Computed values

According to MACE-MPA-0 (machine-learned potential), W at a substitutional site (WGe) (site 1 of 2) in Ge-III (1 of 48 replaced) has a substitution energy of 3.1 eV. At the DFT-r2SCAN level, a Sb dopant on a S site (SbS) in monoclinic Cu2Al2STe3 [C2, No. 5] (1 of 4 replaced) shows a substitution energy of 2.2 eV. According to DFT-r2SCAN, a Bi dopant on a Sb site (BiSb) in hexagonal Hf4AlC2Sb [P-6m2, No. 187] (1 of 4 replaced) has a substitution energy of 0.8 eV. According to DFT-HSE06, an In dopant on a Nb site (InNb) in delta′-NbN (1 of 18 replaced) (remark: doubtful: it includes the strain energy of another functional's geometry) has a substitution energy of 5.4 eV. According to PET-OMat-S (machine-learned potential), V substituting for Cu in Cu2HgSnTe4 [I-42m] (1 in 8) has a substitution energy of 0.9 eV. At the DFT-PBEsol level, a Ga dopant on a Cr site (GaCr) in AlB2-type CrB2 (1 of 8 replaced) shows a substitution energy of 3.6 eV. According to N12, a Pb dopant on an In site (PbIn) (site 6 of 6) in trigonal In6Te2Se3S [P3m1, No. 156] (1 of 18 replaced) (remark: doubtful: it includes the strain energy of another functional's geometry) has a substitution energy of 1.0 eV. At the PET-OMat-S (machine-learned potential) level, a Te dopant on a Se site (TeSe) (site 2 of 2) in orthorhombic Cd2Zn2SSe3 [Amm2, No. 38] (1 of 12 replaced) shows a substitution energy of 0.6 eV. According to DFT-r2SCAN, a Sn dopant on a vanadium site (Sn_V) (site 2 of 2) in orthorhombic HfV2MoO10 [Pmn21, No. 31] (1 of 4 replaced) has a substitution energy of 6.4 eV. According to PET-MAD-S 1.6 (machine-learned potential), Ga substituting for Au in CaPd2Au4 [I4/mmm] (1 in 16) has a substitution energy of -0.6 eV. According to PET-OMat-S (machine-learned potential), a Co dopant on a Ge site (CoGe) in hexagonal GeSb4Te7 [P-3m1, No. 164] (1 of 4 replaced) (remark: doubtful: it includes the strain energy of another functional's geometry) has a substitution energy of 0.9 eV. According to OFR2, an In dopant on a Si site (InSi) in triclinic Y6Si2SbTe3 [P-1, No. 2] (1 of 6 replaced) (remark: doubtful: it includes the strain energy of another functional's geometry) has a substitution energy of 1.3 eV. According to DFT-PBEsol, a Cd dopant on a Pd site (CdPd) in tetragonal PdTl2 [I4/mcm, No. 140] (1 of 8 replaced) has a substitution energy of 0.8 eV. At the r²SCAN+D3(BJ)-ATM level, a Te dopant on an As site (TeAs) in orthorhombic Rb2SnAs2 [Ibam, No. 72] (1 of 12 replaced) (remark: doubtful: it includes the strain energy of another functional's geometry) shows a substitution energy of -0.1 eV. At the DFT-r2SCAN level, a Cr dopant on an Al site (CrAl) in FeSi-type PtAl (1 of 16 replaced) shows a substitution energy of 2.0 eV. At the DFT-PBEsol level, a S dopant on an O site (SO) in cubic CaNi3O4 [Pm-3n, No. 223] (1 of 16 replaced) shows a substitution energy of 2.7 eV. At the DFT-PBEsol level, a Cd dopant on a Ru site (CdRu) in L21 NbRu2Al (1 of 16 replaced) shows a substitution energy of 2.8 eV. According to AM05, an Au dopant on a Co site (AuCo) in orthorhombic HfCoSi [Pnma, No. 62] (1 of 8 replaced) (remark: doubtful: it includes the strain energy of another functional's geometry) has a substitution energy of 0.9 eV. According to DFT-r2SCAN, a P dopant on a N site (PN) in tetragonal Sc2TiSnN [P4/mmm, No. 123] (1 of 6 replaced) has a substitution energy of 2.4 eV. According to DFT-r2SCAN, Br substituting for S in CuAu-ordered CuInS2 [P-4m2] (1 in 16) has a substitution energy of 1.3 eV. According to r²SCAN-L, Zn substituting for Mg (site 1 of 2) in MgHgS2 [P1] (1 in 8) (remark: doubtful: it includes the strain energy of another functional's geometry) has a substitution energy of 1.4 eV. According to DFT-HSE06, a Ga dopant on a Si site (GaSi) (site 7 of 7) in monoclinic GeSi13 [Cm, No. 8] (1 of 65 replaced) (remark: doubtful) has a substitution energy of 0.9 eV. According to DFT-r2SCAN, Ca substituting for Sn (site 1 of 2) in FeSn2 [Fmmm] (1 in 24) has a substitution energy of -0.7 eV. At the DFT-PBEsol level, Ti substituting for Sc in ScZrRuIn [P4mm] (1 in 8) shows a substitution energy of 0.6 eV.